Computed values

crystal & space group & functional & remark & magnetic moment per atom [μB/atom] \\
\hline
Nb$_{2}$Te$_{5}$ & No. 63 & r2SCAN+rVV10 & the magnetic order is undecided & 0.00 \\